(111) face of bare iridium, ordered monolayer of the amine C10H6F17N (R-NH2 → RNH2*, R = 1H,1H,2H,2H-perfluorodecyl), 2.24 molecules per nm², 1 per cell; optB88-vdW on rev-vdW-DF2 geometries (remark: not checked against measurements; noisy by about 0.05 eV); work function of the bare surface 5.77 eV
bare ZrN(100) surface, ordered monolayer of the amine C12H27N (R-NH2 → RNH2*, R = dodecyl), 3.18 molecules per nm², 1 per cell; optB88-vdW on rev-vdW-DF2 geometries (remark: not checked against measurements; noisy by about 0.05 eV); work function of the bare surface 2.70 eV
bare θ-TaN(0001), Ta termination, ordered monolayer of the carboxylic acid C7H6O2 (R-COOH → RCOO* + ½ H2, R = phenyl), 4.48 molecules per nm², 2 per cell; BEEF-vdW on rev-vdW-DF2 geometries (remark: not checked against measurements); work function of the bare surface 5.26 eV
bare WC(0001), ending in W, ordered monolayer of the carboxylic acid C5H10O2 (R-COOH → RCOO* + ½ H2, R = butyl), 3.9 molecules per nm², 2 per cell; BEEF-vdW on rev-vdW-DF2 geometries (remark: not checked against measurements); work function of the bare surface 5.11 eV
bare Cu(100), ordered monolayer of the thiol C11H25NS (R-SH → RS* + ½ H2, R = 11-aminoundecyl), 3.94 molecules per nm², 1 per cell; optB88-vdW on rev-vdW-DF2 geometries (remark: not checked against measurements; noisy by about 0.05 eV); work function of the bare surface 4.87 eV
(111) face of bare rhodium, ordered monolayer of the phosphonic acid C6H6F9O3P (R-PO(OH)2 → RPO3H* + ½ H2, R = 1H,1H,2H,2H-perfluorohexyl), 3.22 molecules per nm², 2 per cell; optB88-vdW on rev-vdW-DF2 geometries (remark: not checked against measurements; noisy by about 0.05 eV); work function of the bare surface 5.47 eV
(111) face of bare nickel, ordered monolayer of the thiol C12H23F3S (R-SH → RS* + ½ H2, R = 12,12,12-trifluorododecyl), 3.85 molecules per nm², 1 per cell; optB88-vdW on rev-vdW-DF2 geometries (remark: not checked against measurements; noisy by about 0.05 eV); work function of the bare surface 5.39 eV
(0001) face of bare titanium, ordered monolayer of the amine C4H11N (R-NH2 → RNH2*, R = butyl), 5.39 molecules per nm², 2 per cell; optB88-vdW on rev-vdW-DF2 geometries (remark: not checked against measurements; r2SCAN+rVV10's magnetism here may be an artefact; noisy by about 0.05 eV); work function of the bare surface 4.58 eV
bare Al(111), ordered monolayer of the carboxylic acid C5H10O2 (R-COOH → RCOO* + ½ H2, R = butyl), 4.15 molecules per nm², 2 per cell; BEEF-vdW on rev-vdW-DF2 geometries (remark: not checked against measurements); work function of the bare surface 4.27 eV
bare CoSi2(111), ending in a Si-Co-Si trilayer, ordered monolayer of the carboxylic acid C9H18O2 (R-COOH → RCOO* + ½ H2, R = octyl), 5.47 molecules per nm², 2 per cell; r2SCAN+rVV10 on rev-vdW-DF2 geometries (remark: not checked against measurements); work function of the bare surface 5.34 eV
(111) face of bare gold, ordered monolayer of the phosphonic acid C6H6F9O3P (R-PO(OH)2 → RPO3H* + ½ H2, R = 1H,1H,2H,2H-perfluorohexyl), 3.43 molecules per nm², 1 per cell; optB88-vdW on rev-vdW-DF2 geometries (remark: not checked against measurements; noisy by about 0.05 eV; without the herringbone reconstruction); work function of the bare surface 5.47 eV
bare Ta(110), ordered monolayer of the carboxylic acid C7H5F9O2 (R-COOH → RCOO* + ½ H2, R = 1H,1H,2H,2H-perfluorohexyl), 3.72 molecules per nm², 2 per cell; rev-vdW-DF2 (remark: not checked against measurements); work function of the bare surface 4.99 eV
(111) face of bare palladium, ordered monolayer of the phosphonic acid C6H7O3P (R-PO(OH)2 → RPO3H* + ½ H2, R = phenyl), 5.09 molecules per nm², 2 per cell; BEEF-vdW on rev-vdW-DF2 geometries (remark: not checked against measurements; r2SCAN+rVV10's magnetism here may be an artefact); work function of the bare surface 5.48 eV
(0001) face of bare ruthenium, ordered monolayer of the thiol C6HF5S (R-SH → RS* + ½ H2, R = pentafluorophenyl), 2.65 molecules per nm², 1 per cell; optB88-vdW on rev-vdW-DF2 geometries (remark: not checked against measurements; noisy by about 0.05 eV); work function of the bare surface 5.33 eV
(111) face of bare silver, ordered monolayer of the sulfonic acid C4H10O3S (R-SO3H → RSO3* + ½ H2, R = butyl), 3.47 molecules per nm², 1 per cell; optB88-vdW on rev-vdW-DF2 geometries (remark: not checked against measurements; noisy by about 0.05 eV); work function of the bare surface 4.82 eV
bare TiN(100), ordered monolayer of C6H6O (R-OH → RO* + ½ H2, R = phenyl), 4.48 molecules per nm², 2 per cell; optB88-vdW on rev-vdW-DF2 geometries (remark: not checked against measurements; noisy by about 0.05 eV); work function of the bare surface 3.19 eV